First-principles data

We ran r²SCAN+rVV10//rev-vdW-DF2 on CH3OH_ad on the molybdenum (110) facet already bearing Cp ligands at a surface density of 2.3 nm⁻² (in-plane cell area 1.75 nm²) (remark: the same calculation in rev-vdW-DF2 missed its lab check on clean surfaces) and found that its E_ads (negative if bound) is -0.84 eV.
We ran DD-PBE0 on H_i in a-In-Ga-Zn-O (In:Ga:Zn = 1:3:6) (sample #5 (154 atoms), Fermi level at the CBM, relative to ½H2) (remark: a learned potential made the glass; the activation energy is too high, to judge by measurements; the highest saddle's energy is only estimated) and found that its E_form,min + E_mig (long-range), charge +1 is 0.89 eV.
We ran r²SCAN+rVV10 on the reaction Si-H* + Mo(MeCp)(CO)2(NO) → Si-Mo(CO)2(NO)* + MeCpH (Mo(MeCp)(CO)2(NO) = dicarbonyl(methylcyclopentadienyl)(nitrosyl)molybdenum) on Si(100)-(2×1):H with one H per dimer atom (A = 1.18 nm² per cell) and found that its H–C separation at the saddle point for the bond that forms is 1.46 Å, its Mo–Si separation at the saddle point for the bond that forms is 2.73 Å, its Si–H separation at the saddle point for the bond that breaks is 1.93 Å and its lower limit on the imaginary-mode wavenumber at the TS is 1048 1/cm.
When the aqueous cleavage of the Si-N bond of Si(NHSiH3)2F-NHSiH3 (a cluster model of silicon nitride) by water (helped by NH4⁺) (3 added explicit waters, c(etchant) = 1 mol/L, along the associative path) is calculated with LC-ωPBE-D3(BJ)/SMD//B3LYP-D4 (remark: this method missed its lab check; ωB97M-V's Si-N barriers are far below those from measured etch rates), the activation free energy at 25 °C (largest rise from the reactants or any earlier minimum) is 67.7 kJ mol⁻¹ and the log10 of the pseudo-first-order Eyring rate constant per bond in s⁻¹ at 25 °C and 1 mol/L etchant is 0.9.
When Ni on Ru's site in Ru2Al3 [I4/mmm] is calculated with r2SCAN, the relaxation volume V_rel calculated with a supercell of 245 lattice sites is -2.4 Å^3 and the shortest defect–Al distance is 2.52 Å.
We ran transition-state theory on PBE0-D3(BJ) with Lindemann falloff on the gas-phase reaction RhO2 → Rh + O2 (remark: the same calculation in ωB97M-V missed its lab check on main-group rates) and found that its log10(k/s⁻¹) at 300 °C and 100 Pa N2 is -17.1.
When the reaction [CHO2]* + Mo(CO)6 → [CHO2]Mo(CO)5* + CO at a full inhibitor layer of HCOOH (bound by HCOOH + OH* → CHO2* + H2O; 4.5 per nm²), less one molecule per cell, on a-Al2O3 (7.2 OH/nm²) (A = 1.11 nm² per cell) is calculated with optB88-vdW//r²SCAN+rVV10 (remark: not checked against measurements; an unconfirmed saddle; one patch of a glass that a learned potential made; the slab has a lower form), the apparent barrier (transition state vs. separated reactants) is 0.54 eV and the activation energy from the adsorbed state is 1.35 eV.
When gaseous TiCp(NH2) (name: amido(cyclopentadienyl)titanium) is calculated with ωB97M-V//ωB97X-D3(BJ), the spin multiplicity of the ground state is 3.
We ran ωB97M-V/SMD//B3LYP-D4 with 12 explicit outer waters on the aqueous equilibrium [LaF3(H2O)5] + F⁻ ⇌ [LaF4(H2O)3]⁻ + 2 H2O (remark: this method missed its lab check; the method's mean absolute error on like measurements is 1.8 log units) and found that its lg K for complex formation at 25 °C is -2.0 and its ΔrG⦵(25 °C) is 11.5 kJ mol⁻¹.
We ran transition-state theory on r²SCAN-D4//PBE0-D3(BJ) on the gas-phase reaction SiMe(OMe)3 + NH3 → Si(NH2)(OMe)3 + CH4 (remark: not checked against measurements; the barrier from the reactants' complex may be much higher) and found that its common logarithm of the pseudo-unimolecular rate constant in s⁻¹ at 200 °C with the co-reactant at 100 Pa is -20.1, its common logarithm of the pseudo-unimolecular rate constant in s⁻¹ at 300 °C with the co-reactant at 100 Pa is -16.2 and its common logarithm of the pseudo-unimolecular rate constant in s⁻¹ at 400 °C with the co-reactant at 100 Pa is -13.5.
When the reaction [C5H7O2]* + MoCl5 → Cl* + [C5H7O2]MoCl4* at a full inhibitor layer of acetylacetone (enol) (bound by Hacac → C5H7O2* + ½ H2; 3.4 per nm²) on TiN(100) (clean surface) (cell footprint 1.78 nm², gas pressure set to 10 Pa) is calculated with transition-state theory on r²SCAN+rVV10 (remark: not checked against measurements; each molecule is taken to wait as the bound ion; from a constrained structure, not a true saddle; the adsorbed precursor is ionized, so this holds only at about one per cell; with estimated vibrations), the log10 of the first-order pre-exponential factor for reaction of the adsorbed species in s⁻¹ at 400 °C is 10.8 and the log10 of the rate constant from the adsorbed state in s⁻¹ at 400 °C is -6.1.
When SiF* + H* → HF* + Si* on the silicon-terminated (10-12) surface of NbSi2 is calculated with optB88-vdW//rev-vdW-DF2 (remark: the same calculation in rev-vdW-DF2 missed its lab check), the activation energy relative to the separately adsorbed reactants is 2.30 eV.
We ran LAK ΔSCF on r²SCAN geometries on an O atom (neighbours In at 2.11 Å (which has 5 O), In at 2.12 Å (5 O), In at 2.13 Å (5 O); 2.81 Å from the defect) at an O vacancy (charge 0; the missing O was bonded to 1 In, 1 Ga and 1 Zn; nearest metals Ga at 1.7 Å, Zn at 1.8 Å, In at 2.4 Å, Zn at 3.2 Å and In at 3.4 Å) in InGaZnO4 in the amorphous state (remark: not checked against measurements; a learned potential made the glass) and found that its O 1s binding energy relative to the average for oxygen in the defect-free film is -0.14 eV.
When the vacancy-mediated Si self-diffusion jump in TaSi2 [P6222] (d = 2.62 Å, Δ(x, y, z) = (0.32, 0.63, 0) in fractional coordinates) is calculated with r²SCAN + a wind-force scattering model (remark: this method missed its lab check; the calculated sign isn't robust; its sign is often wrong in transition metals), the electron-wind coefficient K = Z*_wind ρ for current along the jump (negative for a push along the electron flow) is 18 uOhm cm.
When loss of H from the side group of cyclo[C(C(CH2)(CH3))CHCHC(CH3)CHCH]* to the surface, giving cyclo[C(C(CH2)2)CHCHC(CH3)CHCH]* + H*, on Ru(10-15) is calculated with r²SCAN+rVV10//rev-vdW-DF2 (remark: the same calculation in rev-vdW-DF2 missed its lab check), the Ea from the adsorbed reactant is 0.37 eV and the transition-state energy relative to the gas-phase reactant is -4.19 eV.
When O-site-doped In2O3 (Ia-3) with [F]/([F] + [O]) = 2.08% (9.5×10²⁰ cm⁻³) (periodic charge-neutral doping, pristine r2SCAN lattice constants, SOC not included) is calculated with r2SCAN (remark: not checked against measurements), the number of free electrons per dopant atom is 1.